Computed values

| crystal | system | method | remark | result |
|---|---|---|---|---|
| HfO₂(001) (monoclinic, hydroxylated, bridging OH at 7.6 nm⁻²) | Cl atom (bonded to Si, and to Hf of the surface; accepting an H bond from O; one of 2 alike) of intact adsorbed SiCl4, coverage 0.95 per nm² | HSE06 ΔSCF on r2SCAN+rVV10 geometries | its lab check passed, but had no case like this | core-level Cl 2p3/2 binding energy (from the vacuum level of the adsorbate-free surface, calibrated to one measured line) 203.94 eV |
| polar orthorhombic (Pca21) Hf₀.₅Zr₀.₅O₂ with Pr on 6.25% of the cation sites and compensating vacancies on 1.56% of the O sites | stress-free, one quasi-random Hf15Zr15Pr2O63 cell, single domain, axis 1 the long one and 3 along the polarization as counted from fluorite | DFT (PBEsol) | not checked against measurements | elastic constant C11 348 GPa; elastic constant C22 357 GPa; elastic constant C33 353 GPa; elastic constant C23 121 GPa; elastic constant C13 111 GPa; elastic constant C12 139 GPa |